{"compound": "monoclinic Ir2PtNiSi4", "space_group": "Pm, No. 6", "system": "-3% (100) biaxial strain, out-of-plane dimension fixed", "method": "DFT (PBEsol)", "average DOS within approximately ±0.2 eV of the Fermi level [states/eV per atom]": 0.239, "strain energy per atom [meV per atom]": 40.96, "⟨σ∥⟩ (tension positive) [GPa]": -16.80}
{"compound": "trigonal In3NPAs", "space_group": "P3m1, No. 156", "method": "DFT (PBEsol)", "average DOS within approximately ±0.2 eV of the Fermi level [states/eV per atom]": 0.128}
{"compound": "monoclinic GaB2N2Sb", "space_group": "Cm, No. 8", "method": "rVV10", "average DOS within approximately ±0.2 eV of the Fermi level [states/eV per atom]": 0.288}
{"compound": "orthorhombic TiVO4", "space_group": "Cmmm, No. 65", "system": "(100) biaxial strain, ε = +2.4%", "method": "DFT-LDA", "average DOS within approximately ±0.2 eV of the Fermi level [states/eV per atom]": 0.523, "spin polarisation in the vicinity of the Fermi level [%]": 98.44, "max. atomic spin moment ms [μ_B]": 1.020}